DFT results

AM05 predicts that a (010)-oriented slab of titanium monosilicide (about 8 Å thick, with Ta for the outermost Ti) has a near-Fermi-level density of states (DOS, window half-width ≈ 0.2 eV) of 0.704 states/eV per atom.

PBE gives the (11-20) NiPd surface in R-3m, rhombohedral (3.9 Å film) a near-Fermi-level density of states (DOS, window half-width ≈ 0.2 eV) of 1.804 states/eV per atom, a DOS spin polarization near EF of -75.68 % and a highest spin magnetic moment among all atomic sites of 0.946 μB.

PBEsol predicts that TiTaCN in R3m, rhombohedral has a near-Fermi-level density of states (DOS, window half-width ≈ 0.2 eV) of 0.323 states/eV per atom and an average electron speed at the Fermi level of 6.926 10⁵ m/s.

PBEsol predicts that the (11-20) surface of V2CSi in R-3m (7.2 Å film) has a near-Fermi-level density of states (DOS, window half-width ≈ 0.2 eV) of 0.916 states/eV per atom.

PBE gives the (0001) HfNi3 surface in P6_3/mmc, hexagonal (12.9 Å film) (remark: doubtful) a near-Fermi-level density of states (DOS, window half-width ≈ 0.2 eV) of 0.348 states/eV per atom.

r2SCAN gives the (001) PdNi4 surface in C2/m, monoclinic (10.6 Å film) a near-Fermi-level density of states (DOS, window half-width ≈ 0.2 eV) of 1.140 states/eV per atom, a DOS spin polarization near EF of -74.15 % and a highest spin magnetic moment among all atomic sites of 0.959 μB.

revPBE gives the (100) PdNiSi2 surface in Pmn2_1, orthorhombic (6.8 Å film) a near-Fermi-level density of states (DOS, window half-width ≈ 0.2 eV) of 0.423 states/eV per atom.

PBE predicts that the (110) WGeSi surface in I4mm, tetragonal (11.5 Å film) has a near-Fermi-level density of states (DOS, window half-width ≈ 0.2 eV) of 0.615 states/eV per atom.

r2SCAN gives the (001) surface of WMo in Imma (4.5 Å film) (remark: doubtful) a near-Fermi-level density of states (DOS, window half-width ≈ 0.2 eV) of 0.795 states/eV per atom.

WC predicts that the (001) In2Ga surface in I4/mmm, tetragonal (18.9 Å film) has a near-Fermi-level density of states (DOS, window half-width ≈ 0.2 eV) of 0.419 states/eV per atom.

PBE predicts that the (11-20) surface of CoAg in P-6m2 (9.5 Å film) (remark: doubtful) has a near-Fermi-level density of states (DOS, window half-width ≈ 0.2 eV) of 1.147 states/eV per atom.

LDA predicts that the (010) CoPtSi2 surface in Pmc2_1, orthorhombic (5.9 Å film) has a near-Fermi-level density of states (DOS, window half-width ≈ 0.2 eV) of 0.472 states/eV per atom.